r²SCAN predicts that SrNi₂Si₂ [I4/mmm] has a heat of formation of -0.56 eV atom⁻¹.
r2SCAN+SOC predicts that AlB₃Sb₂As₂ [Cm] (remark: doubtful: it includes the strain energy of another functional's geometry) has a heat of formation of 0.22 eV atom⁻¹.
LDA predicts that InTi2Mo [P4/mmm] has a heat of formation of -0.30 eV atom⁻¹.
r2SCAN+rVV10 gives MnNiP₄ [P2/m] (remark: doubtful: it includes the strain energy of another functional's geometry) a heat of formation of -0.46 eV atom⁻¹.
LDA gives SrCF [C2/m] a heat of formation of -2.02 eV atom⁻¹.
MACE-MPA-0 (machine-learned potential) gives Zn₂ZrO₄ [C2/m] a heat of formation of -2.34 eV atom⁻¹.
rVV10 gives Ge₂InSbSe₅ [R3m] a heat of formation of -0.30 eV atom⁻¹.
MACE-MPA-0 (machine-learned potential) gives Ti₂NbAlC₂ [P3m1] a heat of formation of -0.75 eV atom⁻¹.
MACE-MPA-0 (machine-learned potential) gives Mg₄ZnS₂Te₂Se [Cm] a heat of formation of -1.05 eV atom⁻¹.
SCAN gives NaAu3ZrTe4 [P-43m] (remark: doubtful: it includes the strain energy of another functional's geometry) a heat of formation of -0.58 eV atom⁻¹.
r²SCAN predicts that WRhCu₄ [F-43m] has a heat of formation of 0.14 eV atom⁻¹.
r²SCAN predicts that Cd3HgSe3Te [Cm] has a heat of formation of -0.59 eV atom⁻¹.
r2SCAN+SOC predicts that Sb₄SeTe₅ [C2/m] (remark: doubtful: it includes the strain energy of another functional's geometry) has a heat of formation of -0.08 eV atom⁻¹.
r2SCAN+D3(BJ)+SOC gives NbMoN₂ [Pmc2₁] a heat of formation of -0.94 eV atom⁻¹.
HSE06 predicts that Sn₅Pb₂Si₃ [R3m] has a heat of formation of 0.29 eV atom⁻¹.
optB86b-vdW predicts that GeTi₂SiSb₂ [P-4m2] has a heat of formation of -0.47 eV atom⁻¹.
HSE06 gives NbMoSeTe3 [P3m1] (remark: doubtful: it includes the strain energy of another functional's geometry) a heat of formation of -0.56 eV atom⁻¹.
r²SCAN predicts that Sr₂F₂ClBr [P4mm] has a heat of formation of -3.53 eV atom⁻¹.
HSE06 gives Rb₂TlInTe₂ [Pm] a heat of formation of -0.68 eV atom⁻¹.
MACE-MPA-0 (machine-learned potential) predicts that Sr2AgAl [P4/mmm] has a heat of formation of -0.18 eV atom⁻¹.
PBEsol predicts that ZnGaAlO₄ [I-4] has a heat of formation of -2.12 eV atom⁻¹.
HSE06 predicts that Cu₂ZnSiSe₄ [I-42m] (remark: doubtful: it includes the strain energy of another functional's geometry) has a heat of formation of -0.55 eV atom⁻¹.
r²SCAN gives BaRhInSn [R3m] a heat of formation of -0.55 eV atom⁻¹.
r2SCAN-L predicts that TaNbRh₄Al₆ [I4/mmm] has a heat of formation of -0.81 eV atom⁻¹.
RPA@r2SCAN gives Li2MgH4 [I4/mmm] a heat of formation of -0.26 eV atom⁻¹.
AM05 predicts that MgPtZn [Pm] (remark: doubtful: it includes the strain energy of another functional's geometry) has a heat of formation of -0.51 eV atom⁻¹.
r²SCAN gives LaInS₂ [R-3m] a heat of formation of -1.64 eV atom⁻¹.
r2SCAN+rVV10 gives Zr₆CN₅ [P4/mmm] a heat of formation of -1.93 eV atom⁻¹.
r²SCAN gives Mg2Cd5Te7 [Imm2] a heat of formation of -0.71 eV atom⁻¹.
HSE06 predicts that Ni₁₀SnSb [C2/m] has a heat of formation of 0.01 eV atom⁻¹.
HSE06 gives Sr₂MgSe₃ [Immm] a heat of formation of -1.90 eV atom⁻¹.
PET-OMat-S (machine-learned potential) gives Mg₂Ir₂P [P4/mbm] a heat of formation of -0.43 eV atom⁻¹.